Computed values

We ran r2SCAN+rVV10//rev-vdW-DF2 on the reaction SiH2I2* → SiH2I* + I* on Ru/Si-terminated CsCl-type RuSi(110) precovered with 6.2 CO per nm² (0.97 nm² cell) (remark: the same calculation in rev-vdW-DF2 missed its lab check on clean surfaces' barriers; the saddle has no imaginary mode on a rigid slab) and found that its reverse activation barrier from the separately adsorbed products is 2.38 eV and its saddle-point energy with respect to the gaseous reactant is -0.05 eV.
When the band of the Si-O stretch of OH bonded to Si (mixed with the bend of OH bonded to Si; motion of the slab's own bonds; 8 modes per cell) at the reacting site before the step In-O-H* + HfCl4 → In-O-HfCl3* + HCl (earlier: InMe3 binds at O-H and loses Me as CH4, then H2O replaces the grafted group's Me with OH, releasing CH4 (twice)) on α-cristobalite SiO2(101) with 4.9 single silanols per nm² (1.6 nm² cell) is calculated with PBEsol, the bond length averaged over the stretching bonds is 1.634 Å.
We ran RPBE on r2SCAN+rVV10 geometries on Zn adatom on free-standing 1L 1H-MoTe2 with one V_Mo point defect (remark: not checked against measurements) and found that its penetration barrier through the sheet from the most stable site is 1.33 eV.
When an ordered monolayer of the phosphonic acid C6H6F9O3P (R-PO(OH)2 → RPO3H* + ½ H2, R = 1H,1H,2H,2H-perfluorohexyl) on clean Co(0001) is calculated with r2SCAN+rVV10 on rev-vdW-DF2 geometries (remark: this kind of calculation missed its lab check), the coverage Γ of lowest E per molecule (tested at 2.72, 3.17 and 3.81) is 3.81 molecules/nm².
We ran r2SCAN + transition-state theory with a kT/h prefactor on a Si dangling bond (backed by two Si and one Ge, a centre of the Pb family) near the interface of SiO2 on fully strained Si0.5Ge0.5(001) (a∥ = a_Si) (0.9 Å into the Si0.5Ge0.5 from interface 1, total charge 0, reaction: Si• + NH3 → Si-NH2 + H) (remark: one path at one site in one model; the bonds that change differ from those named; the released atom ends up bonded, not free; may include a change elsewhere in the stack; the products have a lower arrangement; not checked against measurements) and found that its log10 of the reverse-reaction rate per second with zero-point vibrational energy correction, 125 °C is 6.7 and its log10 of the reverse-reaction rate per second with zero-point vibrational energy correction, 400 °C is 9.5.
We ran r2SCAN on an O atom (bonded to 3 Ga and 1 Zn; 3.63 Å from the defect) at interstitial H (charge +1; as a hydroxyl; nearest metals Zn at 2.3 Å, In at 2.6 Å, Ga at 2.8 Å, Zn at 2.9 Å and Ga at 2.9 Å) in amorphous In-Ga-Zn oxide (In:Ga:Zn = 1:3:2) (remark: such values missed their lab check; a learned potential made the glass; includes a lasting rearrangement of the glass) and found that its ¹⁷O QCC (C_Q) is -3.77 MHz and its EFG tensor asymmetry is 0.49.
We ran r2SCAN on a Zn atom (neighbours O at 1.90, 1.92 and 2.05 Å; nearest metal Zn at 2.88 Å; 2.09 Å from the defect) at an O vacancy with one H 4.0 Å away (charge 0; as H on metal; the missing O was bonded to 2 In and 2 Zn; the metals nearest to the vacant site are Ga at 1.8 Å, In at 2.0 Å, Zn at 2.1 Å, Zn at 2.8 Å and Zn at 3.3 Å) in amorphous indium gallium zinc oxide with an atomic ratio of In:Ga:Zn = 1:1:2 (remark: not checked against measurements; a learned potential made the glass; the isotropic part lacks core polarization; this form is never the stable one in HSE06) and found that its zinc-67 isotropic hyperfine constant is 28.3 MHz, its zinc-67 principal hyperfine parameter A of smallest magnitude is 20.5 MHz, its ⁶⁷Zn hyperfine tensor eigenvalue of second-largest magnitude is 25.3 MHz and its largest-magnitude principal component of the zinc-67 hyperfine interaction is 39.1 MHz.
We ran LAK on r2SCAN geometries on an O atom (bonded to 1 In and 3 Zn; 3.85 Å from the defect) at an O vacancy with one H 3.4 Å away (charge -1; as H on metal; the missing O was bonded to 3 In and 1 Ga; the metals nearest to the vacant site are Ga at 1.5 Å, Zn at 1.9 Å, Ga at 2.2 Å, Zn at 3.2 Å and Ga at 3.3 Å) in a-InGaZnO4 (remark: such values missed their lab check; a learned potential made the glass; metals trap two of the electrons, and in HSE06 such forms are almost never as stable as charge +1) and found that its ¹⁷O QCC (C_Q) is 1.33 MHz.